Simulation summary

rev-vdW-DF2 run on trigonal Sc7Hf2 (P-31m), neutral interstitial hydrogen atom (H_{i}), supercell size: 27 atoms finished: D(E) averaged from about 0.4 eV below to about 0.4 eV above EF = 1.535 states/eV per atom
rev-vdW-DF2 run on tetragonal Ir2ZnAl (P4/mmm) finished: D(E) averaged from about 0.4 eV below to about 0.4 eV above EF = 0.316 states/eV per atom
PBEsol run on tetragonal Au4In5Sn3 (I-42m) finished: D(E) averaged from about 0.4 eV below to about 0.4 eV above EF = 0.333 states/eV per atom
HSE06 run on triclinic Cu2C3S3 (P-1) finished: D(E) averaged from about 0.4 eV below to about 0.4 eV above EF = 0.112 states/eV per atom
HSE06+D3(BJ) run on trigonal TaPt2SSe5 (P3m1) finished: D(E) averaged from about 0.4 eV below to about 0.4 eV above EF = 0.192 states/eV per atom
r2SCAN run on MnRh2Ga (P4/mmm) finished: D(E) averaged from about 0.4 eV below to about 0.4 eV above EF = 0.473 states/eV per atom, degree of spin polarisation around EF = 43.78 %, maximum atom-resolved spin moment = 3.937 Bohr magnetons
r2SCAN run on tetragonal BaPtZn3 (I4mm) finished: D(E) averaged from about 0.4 eV below to about 0.4 eV above EF = 0.481 states/eV per atom
r2SCAN+rVV10 run on Ta2TiVFe2 (C2/m) finished: D(E) averaged from about 0.4 eV below to about 0.4 eV above EF = 0.938 states/eV per atom, energy relative to the composition-weighted average of TaVFe and TaTiFe in their Imma forms = 39.62 meV atom⁻¹
r2SCAN run on cubic CoAgAl2 (Fm-3m) finished: D(E) averaged from about 0.4 eV below to about 0.4 eV above EF = 0.566 states/eV per atom
PBEsol run on PtGaAl4 (I41/amd) finished: D(E) averaged from about 0.4 eV below to about 0.4 eV above EF = 0.233 states/eV per atom, G_Hill = 55.36 GPa, Hill Young's modulus EH = 141.1 GPa, elastic stiffness coefficient c11 = 150.1 GPa, elastic stiffness coefficient c12 = 80.46 GPa, elastic stiffness coefficient c13 = 77.32 GPa
SG4 run on orthorhombic Ca2Pt3AlSi4 (C222), palladium atom occupying a platinum lattice site (PdPt) (4-fold site), substituted fraction x = 1/9 finished: D(E) averaged from about 0.4 eV below to about 0.4 eV above EF = 0.352 states/eV per atom
BEEF-vdW run on trigonal Hf3TiSe4Te4 (P3m1) finished: D(E) averaged from about 0.4 eV below to about 0.4 eV above EF = 0.352 states/eV per atom
AM05 run on monoclinic CoNiCu2 (P2/m) finished: D(E) averaged from about 0.4 eV below to about 0.4 eV above EF = 1.028 states/eV per atom, degree of spin polarisation around EF = -56.84 %, maximum atom-resolved spin moment = 1.456 Bohr magnetons
BEEF-vdW run on cubic Zr6PtPd (Pm-3), neutral zirconium on the palladium site (ZrPd), supercell size: 32 atoms finished: D(E) averaged from about 0.4 eV below to about 0.4 eV above EF = 1.212 states/eV per atom
PBEsol run on Zr3InN2 (P63/mmc) finished: D(E) averaged from about 0.4 eV below to about 0.4 eV above EF = 0.481 states/eV per atom
PBEsol run on tetragonal CeCr2CSi2 (P4/mmm) finished: D(E) averaged from about 0.4 eV below to about 0.4 eV above EF = 1.270 states/eV per atom
rev-vdW-DF2 run on monoclinic Pt5PdGe2Si (Cm), neutral platinum vacancy (VPt) (site 2 of 3), supercell size: 27 atoms finished: D(E) averaged from about 0.4 eV below to about 0.4 eV above EF = 0.251 states/eV per atom
LDA run on rhombohedral Hf4InTe8 (R-3m) finished: D(E) averaged from about 0.4 eV below to about 0.4 eV above EF = 0.373 states/eV per atom
vdW-DF-cx run on monoclinic Ca2Mg3Au2Ga (Cm) finished: D(E) averaged from about 0.4 eV below to about 0.4 eV above EF = 0.476 states/eV per atom
PBEsol run on triclinic HfNbTi2C4 (P-1) finished: D(E) averaged from about 0.4 eV below to about 0.4 eV above EF = 0.241 states/eV per atom
HSE06 run on monoclinic Sr8Te3Se3 (C2/m) finished: D(E) averaged from about 0.4 eV below to about 0.4 eV above EF = 0.179 states/eV per atom
r2SCAN run on tetragonal Ti2IrRhCo2Al2 (P-4m2), hafnium atom occupying a titanium lattice site (HfTi), substituted fraction x = 1/8 finished: D(E) averaged from about 0.4 eV below to about 0.4 eV above EF = 0.298 states/eV per atom, degree of spin polarisation around EF = 95.58 %, total spin moment ms of the cell = 8 Bohr magnetons, maximum atom-resolved spin moment = 1.286 Bohr magnetons
rVV10 run on C11b Cr2Al (I4/mmm), lutetium atom occupying a chromium lattice site (LuCr), substituted fraction x = 1/18 finished: D(E) averaged from about 0.4 eV below to about 0.4 eV above EF = 0.848 states/eV per atom
HSE06 run on Hf2Ta3V2C7 (R3m), P substituting for C (site 3 of 7), 14.3% P finished: D(E) averaged from about 0.4 eV below to about 0.4 eV above EF = 0.324 states/eV per atom